DFT results

formula, system, functional, mean bond length from Ba to the ligand's carboxyl O [Å], mean bond length from Ba to water [Å], number of hydrogen bonds donated to the outer waters, number of hydrogen bonds accepted from the outer waters
aqueous [Ba(C2O4)(H2O)8], "tricapped trigonal prismatic, singlet, ligand bound by 1 carboxyl O; ligand, in any protonation state: oxalate", B3LYP-D4/C-PCM with 12 explicit outer waters, 2.859, 2.911, 13, 10